Simulation summary

Calculations on C₂H₂/α-cristobalite SiO₂(101), surface groups: 2.4 OSiMe3 nm⁻² + 2.4 OH nm⁻² (coverage 0.61 × 10¹⁴ cm⁻², molecular state) with r2SCAN+rVV10 (remark: one of several forms of this termination; at best metastable, as a reacted form is lower in r2SCAN+rVV10) yield a change in vacuum level on adsorption of -0.03 eV. Calculations on an N atom (in C8H22MoN4; bonded to 2 C and Mo, and to W of the surface; N-C 1.44 to 1.46 Å, N-Mo 2.29 Å, N-surface W 2.14 Å; one of 2 alike) of reacted Mo(NMe2)4 (split into C8H22MoN4 (on W) and 2 × H (on W)) on clean (110) surface of tungsten (surface coverage 0.88 nm⁻²) with PBEsol ΔSCF on r2SCAN+rVV10 geometries (remark: not checked against measurements; other products may be lower) yield a core-level N 1s binding-energy shift (relative to N bonded to 2 C and Mo in gaseous Mo(NMe2)4, after adding the adsorbate-free surface's work function) of -0.11 eV. With LC-ωPBE-D3(BJ)/SMD//B3LYP-D4 with no outer waters, we obtain for the aqueous equilibrium [Ru(H2O)6]³⁺ + C6H6NO6³⁻ ⇌ [Ru(C6H6NO6)(H2O)2] + 4 H2O (ligand, in any protonation state: nitrilotriacetate) (remark: the same calculation in ωB97M-V/SMD missed its lab check; the method's mean absolute error on like measurements is 8.8 log units) a log₁₀ K_bind (25 °C) of 57.6. With HISS, we obtain for the O-site Cl dopant in amorphous InGaZnO (In/Ga/Zn = 2/3/1) (on a fourfold-coordinated O site with Ga (1.94, 2.06 Å) and In (2.23, 2.37 Å) neighbors in the defect-free host) (remark: a learned potential made the glass; not checked against measurements; one site in one model; includes a lasting rearrangement of the glass) a (+1/-1) defect level below the bottom of the conduction band of 0.27 eV.